Simulation summary

TbRhSn (P-62m, hexagonal) by r²SCAN -> electron-phonon coupling parameter λep 0.68, percentage of the electron-phonon coupling constant λ from the three lowest branches 51 %, superconducting transition temperature neglecting 4f magnetic moments 1.5 K, Tc (anisotropic gap, no 4f moments) 3.3 K, McMillan superconducting critical temperature in the absence of 4f moments 1.8 K, superconducting Tc^AD with 4f magnetism ignored 1.9 K
CaTiN2 (Pmmn, orthorhombic) by r²SCAN -> total (electronic + ionic) dielectric constant 29
Zr3Cu4Ge2 (P-62m, hexagonal) by r²SCAN -> intraband plasma frequency Ωp 2.1 eV, vF,rms 0.27 ×10⁶ m/s, sum of the spin-up and spin-down DOS at the Fermi energy 0.37 per eV per atom, electron-phonon coupling parameter λep 0.29, transport electron-phonon coupling constant 0.31, phonon energy ħω where cumulative λtr(ω) reaches λtr/2 17 meV
V5RhSi2 (P-4m2, tetragonal) by r²SCAN -> temperature coefficient of resistivity at 300 K 0.40 % per K, electrical resistivity at 77 K 3.4 uOhm cm, electrical resistivity ρ at 300 K of a 8 nm wire oriented along the most favourable of the three axes 54 uOhm cm, current-weighted MFP at 300 K 2.8 nm, Drude scattering time τ at 300 K 7.8 fs, electronic thermal conductivity κe at 300 K estimated using the Wiedemann-Franz law 17 W/mK